Computed values

LaRbSe2 in R-3m by GW (G₀W₀@r2SCAN) → calculated band gap 3.3 eV
Pb5S2I6 in C2/m, sheet, 3 layers by HSE12s → ionization potential 6.4 eV